Calculated properties

According to PW91, W2CoAl5 (space group P4/mmm) (+1% uniaxial strain along [100]) has a magnetic moment of 0.20 μB per atom. According to r²SCAN, Cs2Tl2MnO4 (space group #11) has a magnetic moment of 0.33 μB per atom. At the LDA level, B2 CoFe shows a magnetic moment of 2.16 μB per atom. Experimentally, CoFe (Pm-3m) has a saturation moment per atom of 2.4 μB (nearly complete atomic order). At the PBEsol level, ZnNi2O4 (space group #88) shows a magnetic moment of 0.28 μB per atom. According to PBE+U, Cu2CrNiO4 (space group #13) has a magnetic moment of 0.50 μB per atom. According to PBE, Ba2CuS3 (space group P-6) (on the lattice of Ba2CuSe3) has a magnetic moment of 0.17 μB per atom. According to PBE+U, Ag2Ni5Ge4O14 (space group #2) has a magnetic moment of 0.08 μB per atom. According to TPSS, Ag2MnSn (space group #225) (cell parameters taken from Ni2MnSn) has a magnetic moment of 0.90 μB per atom. At the PBE+U level, Ag4CrFe3O8 (space group #12) shows a magnetic moment of 0.12 μB per atom. At the r2SCAN+rVV10 level, CuGe2SnO5 (space group P3m1) (+1.5% biaxial strain in the (0001) plane) shows a magnetic moment of 0.03 μB per atom. According to r2SCAN+rVV10, rock-salt HoN has a magnetic moment of 2.00 μB per atom. Measurements on it find a saturation moment per atom of 4.6 μB (0 K). At the PBE level, Nb4VN5 (space group #139) shows a magnetic moment of 0.13 μB per atom. At the PBE+U level, ZnV2O4 (space group #88) shows a magnetic moment of 0.57 μB per atom. At the PBE+U level, Cs3RbV2F12 (space group #115) shows a magnetic moment of 0.11 μB per atom. According to PW91, MnTaO2S2 (space group #6) (at 8 GPa) has a magnetic moment of 0.67 μB per atom. At the RPBE level, VS (space group #63) (cell parameters taken from VSe) shows a magnetic moment of 0.00 μB per atom.